Computed values

Calculations on the band of the umbrella of CH3 bonded to N (4 modes per cell) at the reacting site after the step O-Mo(NMe2)3* → O-MoH(NMe2)2* + MeN=CH2 (earlier: Mo(NMe2)4 binds at O-H and loses NMe2 as HNMe2) on α-cristobalite SiO2(101) with 4.9 single silanols per nm² (1.6 nm² cell) with GGA-PBEsol (remark: not checked against measurements; the product may have lower forms) yield an infrared intensity (per cell, field normal to the surface) of 2.3 km/mol.